r2SCAN+U+rVV10 predicts that CuMnCl4 (space group P2/m) has a work function of the layer of 6.80 eV, a single-layer total magnetization of 4 μB per formula unit, a single-layer thickness (outermost atoms, center to center) of 2.96 angstrom, a layer strain upon isolation from the bulk of 0.0 %, an interlayer spacing in the crystal of 5.79 angstrom and a shortest interlayer contact of 3.55 angstrom.

r2SCAN+rVV10 predicts that MnSnSe4 (space group P2/m) has a work function of the layer of 5.86 eV, a single-layer total magnetization of 2.96 μB per formula unit, a single-layer thickness (outermost atoms, center to center) of 3.04 angstrom, an interlayer spacing in the crystal of 6.06 angstrom and a shortest interlayer contact of 3.62 angstrom.

r2SCAN+rVV10 gives S₄TiV (space group No. 12) a work function of the layer of 6.07 eV, a single-layer total magnetization of 1.04 μB per formula unit, a single-layer thickness (outermost atoms, center to center) of 2.87 angstrom, a layer strain upon isolation from the bulk of 0.0 %, an interlayer spacing in the crystal of 5.76 angstrom and a shortest interlayer contact of 3.46 angstrom.

r2SCAN+rVV10 gives CrPd₂Se₆ (space group No. 12) a work function of the layer of 5.77 eV, a single-layer total magnetization of 2.69 μB per formula unit, a single-layer thickness (outermost atoms, center to center) of 2.94 angstrom, an interlayer spacing in the crystal of 5.49 angstrom and a shortest interlayer contact of 3.11 angstrom.

r2SCAN+rVV10 predicts that Ca₃Cu₂Ge₂P₄ (space group No. 164) has a work function of the layer of 3.85 eV, a single-layer thickness (outermost atoms, center to center) of 14.07 angstrom, a layer strain upon isolation from the bulk of -0.2 %, an interlayer spacing in the crystal of 16.87 angstrom and a shortest interlayer contact of 3.62 angstrom.

r2SCAN+rVV10 predicts that S₄SbTa (space group No. 10) has a work function of the layer of 5.49 eV, a single-layer thickness (outermost atoms, center to center) of 2.87 angstrom, a layer strain upon isolation from the bulk of 0.0 %, an interlayer spacing in the crystal of 5.89 angstrom and a shortest interlayer contact of 3.48 angstrom.

r2SCAN+rVV10 gives InPdTe₄ (space group No. 12) a work function of the layer of 5.09 eV, a single-layer thickness (outermost atoms, center to center) of 3.51 angstrom, an interlayer spacing in the crystal of 5.40 angstrom and a shortest interlayer contact of 3.30 angstrom.